First-principles data

Task: estimate the ωB97M-V/SMD//B3LYP-D4 result for F⁻-induced Hf–N scission under aqueous conditions in the Hf(OH)<sub>3</sub>-NHHf(OH)<sub>3</sub> cluster model of an oxidized hafnium nitride surface (1 M etchant, 3 more waters treated explicitly, bond from the metal to the incoming group forms first) (remark: this method missed its lab check; the change with temperature is unreliable; the metal has fewer neighbors than in many solids, so may react far more easily than its film; the metal may hold too few waters; ωB97M-V's barriers on metals are below measured ones; forms with a further bridge, which can be much lower, were left out).
Answer: free energy of activation ΔG<sub>act</sub> (80 °C, max. rise from reactants or any prior minimum) 62.3 kJ/mol and log10 of the Eyring rate constant per bond (s⁻¹) at 80 °C and 1 M etchant 3.7

Q: What does ωB97M-V/SMD//B3LYP-D4 give for the SiH<sub>2</sub>(OH)-H + H<sub>2</sub>O<sub>2</sub> reaction (Si–H oxidation, aqueous) (stepwise oxidation mechanism, 3 additional explicit waters, etchant concentration 1 mol/L) (remark: this method missed its lab check; the change with temperature is unreliable)?
A: The free energy of activation ΔG<sub>act</sub> (80 °C, max. rise from reactants or any prior minimum) is 126.5 kJ/mol and the log10 of the Eyring rate constant per bond (s⁻¹) at 80 °C and 1 M etchant is -5.8.

Q: What does ωB97M-V/SMD//B3LYP-D4 give for the aqueous In(OH)<sub>2</sub>(H<sub>2</sub>O)-NHIn(OH)<sub>2</sub>(H<sub>2</sub>O) + F⁻ reaction (In–N cleavage, InN cluster model) (1 M etchant, 3 more waters treated explicitly, bond from the metal to the incoming group forms first) (remark: this method missed its lab check; the change with temperature is unreliable; the metal has fewer neighbors than in many solids, so may react far more easily than its film; the metal may hold too few waters; ωB97M-V's barriers on metals are below measured ones; forms with a further bridge, which can be much lower, were left out)?
A: The free energy of activation ΔG<sub>act</sub> (80 °C, max. rise from reactants or any prior minimum) is 61.8 kJ/mol and the log10 of the Eyring rate constant per bond (s⁻¹) at 80 °C and 1 M etchant is 3.7.

Task: estimate the ωB97M-V/SMD//B3LYP-D4 result for hydrolytic cleavage of the indium–nitrogen bond of the InN model compound In(OH)<sub>2</sub>(H<sub>2</sub>O)-NHIn(OH)<sub>2</sub>(H<sub>2</sub>O) by H<sub>3</sub>O⁺ in aqueous acid (explicit solvation by 3 extra waters, 1 molar etchant, hydrolytic mechanism) (remark: this method missed its lab check; the change with temperature is unreliable; the metal has fewer neighbors than in many solids, so may react far more easily than its film; the metal may hold too few waters; ωB97M-V's barriers on metals are below measured ones; forms with a further bridge, which can be much lower, were left out).
Answer: free energy of activation ΔG<sub>act</sub> (80 °C, max. rise from reactants or any prior minimum) 77.8 kJ/mol, log10 of the Eyring rate constant per bond (s⁻¹) at 80 °C and 1 M etchant 1.4, free energy of activation ΔG<sub>act</sub> (160 °C, max. rise from reactants or any prior minimum) 77.1 kJ/mol and log10 of the Eyring rate constant per bond (s⁻¹) at 160 °C and 1 M etchant 3.7

Q: What does ωB97M-V/SMD//B3LYP-D4 give for the breaking of the In-O bond by aqueous F⁻ in indium silicate modeled as the cluster In(OH)<sub>2</sub>(H<sub>2</sub>O)-OSi(OH)<sub>3</sub> (1 M etchant, 3 more waters treated explicitly, bond from the metal to the incoming group forms first) (remark: this method missed its lab check; the change with temperature is unreliable; the metal has fewer neighbors than in many solids, so may react far more easily than its film; the metal may hold too few waters; ωB97M-V's barriers on metals are below measured ones; forms with a further bridge, which can be much lower, were left out)?
A: The free energy of activation ΔG<sub>act</sub> (80 °C, max. rise from reactants or any prior minimum) is 30.3 kJ/mol and the log10 of the Eyring rate constant per bond (s⁻¹) at 80 °C and 1 M etchant is 8.4.

Q: What does ωB97M-V/SMD//B3LYP-D4 give for the aqueous cleavage of the B-O bond of BF2-OSi(OH)3 (a cluster model of borosilicate glass) by F⁻ with NH4⁺ (3 additional explicit water molecules, 1 M preassociated etchant, associative pathway) (remark: this method missed its lab check; the change with temperature is unreliable)?
A: The Gibbs energy of activation at 80 °C taken as the largest increase from the reactants or any preceding minimum on or off the reaction path is 108.0 kJ/mol and the log10(k<sub>Eyring</sub>/s⁻¹) per bond at 80 °C with 1 mol/L pre-associated etchant is -3.1.

Task: estimate the ωB97M-V/SMD//B3LYP-D4 result for the aqueous cleavage of the Si-O bond of Si(OSiH3)2(OH)-OH (a cluster model of SiO2) by HF2⁻ with NH4⁺ (3 further explicit waters, etchant at 1 mol/L, its parts already together, associative path) (remark: this method missed its lab check; the change with temperature is unreliable).
Answer: free energy of activation ΔG<sub>act</sub> (80 °C, max. rise from reactants or any prior minimum) 69.7 kJ/mol and log10(k<sub>Eyring</sub>/s⁻¹) per bond at 80 °C with 1 mol/L pre-associated etchant 2.6

Task: estimate the ωB97M-V/SMD//B3LYP-D4 result for the NH<sub>3</sub>-assisted aqueous-phase reaction GeH(OH)<sub>2</sub>-GeH<sub>3</sub> + H2O (Ge–Ge cleavage, Ge cluster model) (microsolvated by 3 extra waters, 1 mol/L etchant, associative route) (remark: this method missed its lab check; the change with temperature is unreliable; ωB97M-V's barriers for Ge and SiGe are far above those from measured etch rates).
Answer: free energy of activation ΔG<sub>act</sub> (80 °C, max. rise from reactants or any prior minimum) 118.7 kJ/mol and log10 of the Eyring rate constant per bond (s⁻¹) at 80 °C and 1 M etchant -4.7

Task: estimate the ωB97M-V/SMD//B3LYP-D4 result for the aqueous oxidation of the Si-Si bond of Si(OH)-Si at a corner of a ten-atom cage cut from silicon and capped with H, as on a (111) face (a cluster model of silicon) by H2SO5 (3 further explicit waters, etchant at 1 mol/L, its parts already together, multistep oxidation) (remark: this method missed its lab check; the change with temperature is unreliable).
Answer: free energy of activation ΔG<sub>act</sub> (80 °C, max. rise from reactants or any prior minimum) 106.6 kJ/mol, log10(k<sub>Eyring</sub>/s⁻¹) per bond at 80 °C with 1 mol/L pre-associated etchant -2.9, free energy of activation ΔG<sub>act</sub> (130 °C, max. rise from reactants or any prior minimum) 116.5 kJ/mol and log10(k<sub>Eyring</sub>/s⁻¹) per bond at 130 °C with 1 mol/L pre-associated etchant -2.2

Task: estimate the ωB97M-V/SMD//B3LYP-D4 result for the Ge-H bond cleavage of cluster Ge(GeH<sub>3</sub>)<sub>3</sub>-H (Ge model) by OH⁻(aq) with N(CH<sub>3</sub>)<sub>4</sub>⁺(aq) (with 3 extra waters treated explicitly, 1 mol L⁻¹ preassembled etchant, direct pathway involving no adduct) (remark: this method missed its lab check; the change with temperature is unreliable; ωB97M-V's barriers for Ge and SiGe are far above those from measured etch rates).
Answer: free energy of activation ΔG<sub>act</sub> (80 °C, max. rise from reactants or any prior minimum) 124.5 kJ/mol and log10(k<sub>Eyring</sub>/s⁻¹) per bond at 80 °C with 1 mol/L pre-associated etchant -5.6

Task: estimate the ωB97M-V/SMD//B3LYP-D4 result for the aqueous cleavage of the Zn-Se bond of Zn(OH)(H2O)2-SeH (a cluster model of ZnSe) by OH⁻ (3 further explicit waters, etchant at 1 mol/L, hydrolysis) (remark: this method missed its lab check; the change with temperature is unreliable; the metal has fewer neighbors than in many solids, so may react far more easily than its film; the metal may hold too few waters; ωB97M-V's barriers on metals are below measured ones).
Answer: free energy of activation ΔG<sub>act</sub> (80 °C, max. rise from reactants or any prior minimum) 40.7 kJ/mol and log10 of the Eyring rate constant per bond (s⁻¹) at 80 °C and 1 M etchant 6.9

Q: What does ωB97M-V/SMD//B3LYP-D4 give for the reaction of HF with SiF<sub>3</sub>–Ge(SiH<sub>3</sub>)<sub>3</sub> (model compound for SiGe) that cleaves the Si–Ge linkage in aqueous solution (microsolvated by 3 extra waters, 1 mol/L etchant, associative route) (remark: this method missed its lab check; the change with temperature is unreliable; B3LYP-D4 and ωB97M-V disagree, so the saddle may be misplaced; ωB97M-V's barriers for Ge and SiGe are far above those from measured etch rates)?
A: The free energy of activation ΔG<sub>act</sub> (80 °C, max. rise from reactants or any prior minimum) is 71.9 kJ/mol and the log10 of the Eyring rate constant per bond (s⁻¹) at 80 °C and 1 M etchant is 2.2.

Q: What does ωB97M-V/SMD//B3LYP-D4 give for hydrolysis of the Si–O bond in Si(OH)<sub>3</sub>-OAl(OH)<sub>2</sub>(H<sub>2</sub>O) (aluminum silicate cluster model) by water in aqueous solution (extra explicit H2O: 3, medium: pure water, mechanism: associative) (remark: this method missed its lab check; the change with temperature is unreliable; the metal has fewer neighbors than in many solids, so may react far more easily than its film; the metal may hold too few waters; forms with a further bridge, which can be much lower, were left out)?
A: The free energy of activation ΔG<sub>act</sub> (80 °C, max. rise from reactants or any prior minimum) is 71.9 kJ/mol, the log10 of the Eyring rate constant per bond (s⁻¹) in pure water at 80 °C is 2.2, the free energy of activation ΔG<sub>act</sub> (160 °C, max. rise from reactants or any prior minimum) is 81.2 kJ/mol and the log10 of the Eyring rate constant per bond (s⁻¹) in pure water at 160 °C is 3.2.

Q: What does ωB97M-V/SMD//B3LYP-D4 give for aqueous-phase Ge–F scission of Ge(OH)<sub>3</sub>-F by the HF<sub>2</sub>⁻ ion (microsolvated by 3 extra waters, 1 mol/L etchant, associative route) (remark: this method missed its lab check; the change with temperature is unreliable)?
A: The free energy of activation ΔG<sub>act</sub> (80 °C, max. rise from reactants or any prior minimum) is 26.4 kJ/mol and the log10 of the Eyring rate constant per bond (s⁻¹) at 80 °C and 1 M etchant is 9.0.

Q: What does ωB97M-V/SMD//B3LYP-D4 give for the aqueous-phase oxidation of Si(OH)<sub>2</sub>F-CH<sub>3</sub> at its Si-C bond by H<sub>2</sub>O<sub>2</sub> with F⁻ anion (cluster model of a low-k organosilicate) (nonconcerted oxidation, 3 additional explicit H₂O, 1 M preformed etchant complex) (remark: this method missed its lab check; the change with temperature is unreliable; probably too high, as this functional overestimates saddles with a long O-O bond)?
A: The free energy of activation ΔG<sub>act</sub> (80 °C, max. rise from reactants or any prior minimum) is 153.2 kJ/mol and the log10(k<sub>Eyring</sub>/s⁻¹) per bond at 80 °C with 1 mol/L pre-associated etchant is -9.8.

Q: What does ωB97M-V/SMD//B3LYP-D4 give for hydrolytic cleavage of the germanium–oxygen bond of the GeO<sub>2</sub> model compound Ge(OH)<sub>3</sub>-OGe(OH)<sub>3</sub> by H<sub>3</sub>O⁺ in aqueous acid (1 explicit waters beyond the reactants, c(etchant) = 1 mol/L, associative) (remark: this method missed its lab check; the change with temperature is unreliable; with so few waters the barrier may be far off)?
A: The free energy of activation ΔG<sub>act</sub> (80 °C, max. rise from reactants or any prior minimum) is 60.2 kJ/mol, the log10 of the Eyring rate constant per bond (s⁻¹) at 80 °C and 1 M etchant is 4.0, the free energy of activation ΔG<sub>act</sub> (160 °C, max. rise from reactants or any prior minimum) is 74.3 kJ/mol and the log10 of the Eyring rate constant per bond (s⁻¹) at 160 °C and 1 M etchant is 4.0.